Calculated properties

## aqueous conversion of [Ce(H2P2O7)(H2O)7]⁺ (capped square antiprismatic, doublet, ligand bound by 2 phosphoryl O, protonated at phosphoryl O ×2) to [Ce(H2P2O7)(H2O)6]⁺ (square antiprismatic, doublet, ligand bound by 2 phosphoryl O, protonated at phosphoryl O ×2), balanced by liquid water; ligand, in any protonation state: pyrophosphate
PBE0-D3(BJ)/SMD//B3LYP-D4 with no outer waters results
remark: not checked against measurements
standard Gibbs energy change at 25 °C: -3.2 kJ/mol

## amorphous Ga-Zn oxide (Ga:Zn = 1:2), O atom (bonded to 1 Ga and 3 Zn; to 1 Ga and 2 Zn without the defect; 2.97 Å from the defect) at an O vacancy (charge 0; the missing O was bonded to 1 Ga and 2 Zn; nearest metals Zn at 1.3 Å, Ga at 1.6 Å, Zn at 1.7 Å, Zn at 3.4 Å and Ga at 3.5 Å)
r²SCAN results
remark: such values missed their lab check; a learned potential made the glass
quadrupole coupling C_Q of ¹⁷O: -3.28 MHz
field-gradient asymmetry η: 0.43

## Ni2Al3 [#164], germanium diffusion via vacancies, starting from Ge_Ni + V_Ni, lowest-energy pair with Ge moved to the Al site
optB86b-vdW on r²SCAN geometries results
remark: not checked against measurements; the host rearranges differently round the pair and the lone vacancy
solute-vacancy binding energy (positive if they attract): 0.26 eV

## bond-breaking step CH3OH* → CH2OH* + hydrogen adatom on ruthenium (0001) with a preadsorbed CH2CHCHCH2 density of 2.0 nm⁻², lateral cell area: 1.02 nm²
optB88-vdW//rev-vdW-DF2 results
remark: the same calculation in rev-vdW-DF2 missed its lab check on clean surfaces' barriers
activation barrier from the adsorbed reactant: 0.77 eV
reverse activation barrier from the separately adsorbed products: 0.89 eV

## interstitial H in the near-interface region of a pseudomorphic Al0.5Ga0.5N/GaN(0001) heterostructure, 6.3 Å from interface 1 toward the Al0.5Ga0.5N interior, Ga-face ((0001)) GaN abutting Al0.5Ga0.5N, relaxed to 1 Ga + 1 N bonds at charge +1 and to 2 Al + 1 Ga bonds at charge -1
HSE results
remark: one site in one model; a metastable level; the H stays a proton, with its electrons on the stack's own atoms; its depth differs with its charge; this method missed its lab check
transition level above valence band of GaN (0/-1): 1.92 eV
transition level below conduction band of GaN (0/-1): 1.29 eV
transition level above valence band of Al0.5Ga0.5N (0/-1): 2.15 eV
transition level below conduction band of Al0.5Ga0.5N (0/-1): 2.00 eV

## Si2CN4 [Aea2], Re on Si's site
r²SCAN with HSE06 band edges results
remark: spin-orbit coupling matters here, and is left out; less sure for a partly filled d or f shell; the host's gap may be too narrow
transition level above valence band (+2/+1): 0.95 eV
transition level below conduction band (+2/+1): 4.82 eV
transition level above valence band (+1/0): 2.44 eV
transition level below conduction band (+1/0): 3.33 eV
transition level above valence band (0/-1): 3.96 eV
transition level below conduction band (0/-1): 1.81 eV

## bare θ-TaN(0001), ending in Ta, surface Ta atom (bonded to H and 3 N, and to O of the adsorbate; level with the adsorbate-free surface's top heavy atom) beside reacted hexafluoroacetylacetone (enol) (split into C5HF6O2 (on Ta) and H (on Ta)), adsorption density 1.12 nm⁻²
r²SCAN ΔSCF on r²SCAN+rVV10 geometries results
remark: its lab check passed, but had no case like this; the surface is metastable, as it has a lower form; its calibration, in a metal, may not carry over; other products may be lower
core-level Ta 4f7/2 binding energy (from the Fermi level, calibrated to one measured line): 23.13 eV

## α-cristobalite SiO2(101) with 4.9 single silanols per nm², reaction O-InEt2* + NH3 → O-InEt(NH2)* + C2H6 (co-reactant's ligand exchange; following O-H* + InEt3 → O-InEt2* + C2H6; the grafted In is bonded to one O and one OH of the surface), 1.63 nm² cell
HSE06-D3(BJ)//r²SCAN+rVV10 results
theoretical gap of the thin slab with its surface states (before the step): 5.28 eV
highest occupied level of the slab (before the step, relative to vacuum): -6.46 eV
lowest unoccupied level of the slab (before the step, relative to vacuum): -1.17 eV
theoretical gap of the thin slab with its surface states (at the transition state): 5.55 eV
theoretical gap of the thin slab with its surface states (after the step, with any gaseous product gone): 5.67 eV
highest occupied level of the slab (after the step, with any gaseous product gone, relative to vacuum): -6.89 eV

## parallel-plate capacitor of wurtzite-type Al0.67Sc0.33N(0001) with both Mo(110) plates grounded, 8 cation planes thick, ordered alloy with zigzag chains of the rarer cation, bcc Mo strained to fit the film, abrupt single-domain model, with Hf in place of all the outermost cations at its top interface, polarized away from the top interface
TASK on r²SCAN+rVV10 geometries results
remark: not checked against measurements
shift of the top interface's electron barrier from the stoichiometric interface's: -0.16 eV

## Te on Si's site near the interface of pseudomorphic Si0.75Ge0.25 on Si(001), 2.1 Å into the Si0.75Ge0.25 from interface 1, at a site bonded to 4 Si, Fermi level at the VBM of Si0.75Ge0.25, against trigonal Te and Si
r²SCAN results
remark: one site in one model; includes a wider rearrangement of the stack; not checked against measurements
formation energy (charge +2): 1.54 eV
formation energy (charge +1): 1.75 eV
formation energy (charge 0): 2.19 eV

## CuAu-I ordered In0.5Ga0.5As [#115], defect pair of silicon substituting for indium and a vacant indium site, atomically ordered alloy, global-minimum geometry for each charge state q
HSE results
remark: not checked against measurements
transition level above valence band (-1/-2): 0.47 eV
pressure coefficient of the transition level's height above the valence band (-1/-2): 7 meV/GPa
pressure coefficient of the transition level's depth below the conduction band (-1/-2): 97 meV/GPa

## In-Ga-O in the amorphous phase (In:Ga at. ratio 3:1), O atom (bonded to 3 In and 1 Ga; 3.50 Å from the defect) at an O vacancy (charge 0; the missing O was bonded to 3 In; nearest metals In at 1.6 Å, In at 1.8 Å, In at 2.3 Å, Ga at 3.6 Å and In at 3.8 Å)
r²SCAN results
remark: such values missed their lab check; a learned potential made the glass
quadrupole coupling C_Q of ¹⁷O: 3.02 MHz
field-gradient asymmetry η: 0.63

## BN [F-43m], Co on B's site, charge +1, spin 1/2, about Cs symmetry, nucleus: N with 3 B at 1.56 to 1.57 Å and 1 Co at 1.75 Å, 1.75 Å from the atom with the most spin, mean of 2 alike
HSE results
isotropic ¹⁴N hyperfine coupling a: -3.17 MHz
axial ¹⁴N hyperfine coupling b (A∥ = a + 2b): -3.71 MHz
quadrupole coupling eQVzz/h of ¹⁴N: 2.11 MHz
field-gradient asymmetry η: 0.13
net spin on the atom (in its Voronoi cell): -0.047 electrons
net s spin on the atom (in its PAW sphere): -0.002 electrons

## Ta(110) with 0.8 Cl/nm² on the terrace, etch step *TaCl2 + *Cl → TaCl3(g) (the Ta is an adatom, and takes Cl from the terrace), A = 1.23 nm² per surface cell
rev-vdW-DF2//r²SCAN+rVV10 results
remark: not checked against measurements; a higher saddle may lie on the way; a structure isn't fully relaxed; its electronic state is in doubt; the saddle may be that of another motion
reverse barrier (from the adsorbed products): 0.15 eV

## OsAl [#221], freestanding 0.64 nm (110) film, 3-monolayer film, J ∥ [001], 300 K
PBEsol on rescaled r²SCAN geometries results
remark: not checked against measurements
ballistic conductance per width: 10.8 G₀/nm
ballistic conductance per cross-sectional area: 1.32 ×10¹⁵ S/m²
ratio to the bulk's ballistic conductance per area: 1.04
ratio to the bulk's conductivity (at the same constant relaxation time): 0.605

## InAl3P4 [P-43m], Bi on P's site, an ordered alloy
HSE results
zero phonon line (electron capture at charge +1): 2.18 eV
relaxation energy (electron capture at charge +1): 0.29 eV
mean phonon energy (electron capture at charge +1): 30 meV
lower bound on the Huang Rhys factor (electron capture at charge +1): 9.7
classical barrier to nonradiative capture (electron capture at charge +1): 3.11 eV
emission peak if radiative (electron capture at charge +1): 1.89 eV

## the reaction HfH(Cp)* → HfH* + (Cp)* on Hf/N-terminated HfN(100)
harmonic transition-state theory on rev-vdW-DF2 results
remark: this method missed its lab check on barriers
log10 of the forward rate constant in s⁻¹ (200 °C): -6.7
log10 of the forward rate constant in s⁻¹ (300 °C): -3.2
log10 of the forward rate constant in s⁻¹ (400 °C): -0.7
log10 of the backward rate constant in s⁻¹ (300 °C, per site at unit coverages): 7.1

## amorphous HfO2/amorphous InGa3Zn2O8 heterostructure, O atom (bonded to 3 Hf at 2.09 to 2.34 Å and 1 In at 2.38 Å; 2.5 Å from the defect's centre; 0.5 Å into the amorphous HfO2 from the interface) at an O vacancy (charge +2; 2.0 Å into the amorphous HfO2 from the interface) in a stack
HSE06 ΔSCF results
remark: atoms' shifts narrowly missed their lab check; one small model of the interface
core-level O 1s binding-energy shift (relative to the same atom without the defect): 0.76 eV

## zircon-type HfSiO4, defect pair of silicon on the hafnium site and titanium substituting for hafnium, charge +1, spin 1/2, about C1 symmetry, nucleus: O with 1 Si at 1.64 Å and 2 Hf at 2.14 to 2.24 Å, 2.54 Å from the atom with the most spin
DD-PBE0 on HSE06 geometries results
remark: the sign means little, as η is near 1
quadrupole coupling eQVzz/h of ¹⁷O: -2.25 MHz

## 4H-SiC [#186], defect pair of aluminum substituting for silicon and boron substituting for carbon, 4H polytype, charge -1, spin 1/2, on the hexagonal site of Si and the quasi-cubic site of C, about Cs symmetry, nucleus: Si with 3 C at 1.89 to 1.90 Å and 1 B at 1.91 Å, 1.91 Å from the atom with the most spin
HSE results
net spin on the atom (in its Voronoi cell): 0.013 electrons
net s spin on the atom (in its PAW sphere): -0.002 electrons
net p spin on the atom (in its PAW sphere): -0.004 electrons
net d spin on the atom (in its PAW sphere): 0.009 electrons

## gaseous NbPhF4, name: tetrafluoro(phenyl)niobium
binary-encounter-Bethe (BEB) theory on Hartree-Fock orbitals with an ωB97M-V threshold results
remark: not checked against measurements
electron-impact ionization rate coefficient (Maxwellian electrons, kT = 2 eV): 3.1e-16 m³/s
electron-impact ionization rate coefficient (Maxwellian electrons, kT = 3 eV): 2.5e-15 m³/s
electron-impact ionization rate coefficient (Maxwellian electrons, kT = 5 eV): 1.7e-14 m³/s
electron-impact ionization rate coefficient (Maxwellian electrons, kT = 10 eV): 1e-13 m³/s

## an adatom of Ni on free-standing monolayer arsenene (buckled honeycomb)
rev-vdW-DF2 results
remark: not checked against measurements
formation energy when neutral (from fcc Ni): 1.22 eV

## amorphous In-Ga-Zn oxide (In:Ga:Zn = 2:3:1), O atom (bonded to 1 In, 1 Ga and 1 Zn; 2.71 Å from the defect) at interstitial H (charge -1; as H on metal; nearest metals In at 1.9 Å, In at 2.0 Å, Ga at 2.7 Å, In at 3.1 Å and Zn at 3.2 Å)
LAK on r²SCAN geometries results
remark: such values missed their lab check; a learned potential made the glass; usually not the lowest form at this charge; includes a lasting rearrangement of the glass
quadrupole coupling C_Q of ¹⁷O: 4.91 MHz

## ordered GeSe0.75S0.25 [#2], iridium substituting for germanium, ordered alloy, Wyckoff 2i, site coordination 1 S + 2 Se, d_avg = 2.53 Å
HSE results
highest stable charge: 1 e